First-principles data

Q: What does r2SCAN give for a (001)-cut slab of Co4Fe3 (t_film ≈ 10 Å, surface ∥ parent {100}_cubic, outermost Co → Pd)?
A: The density of states within about 0.2 eV of the Fermi level is 0.424 states/eV per atom, the spin polarisation near the Fermi level is -39.37 % and the largest spin moment on one atom is 3.254 μB.

Task: estimate the WC result for a neutral H interstitial in Ga3Al5P2As6 (R3m) (48-atom cell).
Answer: calculated widest gap near the Fermi level 0.792 eV and calculated gap between filled and empty levels 0.000 eV

Task: estimate the MACE-MPA-0 (machine-learned potential) result for MoNi2Si3 (R3m).
Answer: volume 14 Å³/atom

Q: What does N12-SX give for ScFrSe2 (11-20) (P6_3/mmc, #194) (8.0 Å thick film)?
A: The ionization energy is 4.3 eV.

Task: estimate the PBEsol+DMFT result for NiVSi (Pnma, #62).
Answer: largest lasting moment of a d shell in the paramagnet 0.358 μB, largest instantaneous moment of a d shell 1.927 μB and mass enhancement of the quasiparticles 1.363

Task: estimate the r2SCAN result for the neutral vanadium vacancy in Ru3V2 (I4/mmm, #139) (supercell of 25 atoms).
Answer: mean outward shift of the defect site's first shell of neighbours -0.037 Å and largest shift of a host atom 0.107 Å

Task: estimate the r2SCAN result for a substitutional silicon impurity at the aluminum site (site 6 of 6) in Al6Cu3Co (P3m1, #156) (1 of 18 replaced).
Answer: density of states within about 0.4 eV of the Fermi level 0.213 states/eV per atom

Q: What does vdW-DF2 give for Ni3Pd (11-20) (R-3m, #166) (3.9 Å thick film)?
A: The work function is 5.0 eV.

Task: estimate the LDA result for the neutral lanthanum vacancy in Ag4LaMg5 (P4/mmm, #123) (supercell of 40 atoms).
Answer: density of states within about 0.4 eV of the Fermi level 0.386 states/eV per atom

Q: What does HSE06 give for ordered Ta0.5Nb0.5W (110) (Fm-3m, #225) (4.5 Å thick film)?
A: The density of states within about 0.2 eV of the Fermi level is 0.937 states/eV per atom.

Q: What does LDA give for a neutral silicon antisite on the germanium site in ordered Si0.5Ge0.25Sn0.25 (I2_12_12_1, #24) (supercell of 32 atoms)?
A: The calculated gap between filled and empty levels is 0.192 eV.

Q: What does PBEsol give for a neutral Ru vacancy (next to 4 Al, 2 Nb and 2 Ti) in TiNb2Ru6Al3 (I4/mmm) (24-atom cell, from the pure elements)?
A: The defect formation energy is 2.3 eV.